We ran DFT-PBEsol on AlGeO₃ in P-31m, #162 and found that its bulk modulus K is 137 GPa. When PoTe₃Cl₄ in Cm, #8 is calculated with optPBE-vdW, the bulk modulus K is 12 GPa. When CoAu₂AgIn in P3m1, #156 is calculated with PET-OMat-S (machine-learned potential), the bulk modulus K is 90 GPa. When SrMg₂Ag₃ in P6/mmm, #191 is calculated with DFT-PBEsol, the bulk modulus K is 54 GPa. When Fe4Si3Ge in Im-3m is calculated with PET-OMat-S (machine-learned potential), the bulk modulus K is 224 GPa. When ZrPtGe in F-43m, #216 is calculated with PET-OMat-S (machine-learned potential), the bulk modulus K is 142 GPa. When Bi₂Sb₂S₂Te₃Se in Cm, #8 is calculated with rVV10, the bulk modulus K is 35 GPa. We ran DFT-PBEsol on Na₃Ca₃AsSb₂ in P-62m, #189 and found that its bulk modulus K is 36 GPa. When Ca₂Cu₃ in P-3m1, #164 is calculated with DFT-PBEsol, the bulk modulus K is 40 GPa. When Mg₄CuAl in I422, #97 is calculated with DFT-PBEsol, the bulk modulus K is 53 GPa. We ran Stillinger-Weber (force field) on CdZn₄S₃Te₂ in R3m, #160 and found that its bulk modulus K is 91 GPa. When ordered SrS₀.₈Se₀.₂ in C2/m, #12 is calculated with DFT-PBEsol, the bulk modulus K is 51 GPa. When W₄SiC₃ in Fmm2, #42 is calculated with DFT-PBEsol, the bulk modulus K is 332 GPa. When LiNbOsSi in F-43m, #216 is calculated with MACE-MPA-0+D3(BJ) (machine-learned potential), the bulk modulus K is 253 GPa. When Au2CuSn in R3m is calculated with DFT-PBEsol, the bulk modulus K is 110 GPa. When Mg₂TaO₃ in P-3m1, #164 is calculated with DFT-r2SCAN, the bulk modulus K is 210 GPa. When ScCuAg2 in P4mm is calculated with DFT-PBEsol, the bulk modulus K is 109 GPa. When Ru₂PtAg in Pmmm, #47 is calculated with DFT-PBEsol, the bulk modulus K is 237 GPa. We ran DFT-HSE06 on PtAl4Ge in P4/mmm and found that its bulk modulus K is 105 GPa. When CsRbK₂ZnAs₂ in R3m, #160 is calculated with MACE-MPA-0 (machine-learned potential), the bulk modulus K is 12 GPa. When Ti₂Ta₄N₃ in Cm, #8 is calculated with DFT-PBEsol, the bulk modulus K is 275 GPa. We ran DFT-PBEsol on Hf₄GaSnN₂ in P-6m2, #187 and found that its bulk modulus K is 168 GPa. When Ti4S7O in P1 is calculated with MACE-MPA-0 (machine-learned potential) (remark: doubtful), the bulk modulus K is 22 GPa. When TaRh₂Al in I4/mmm, #139 is calculated with MACE-MPA-0 (machine-learned potential), the bulk modulus K is 241 GPa.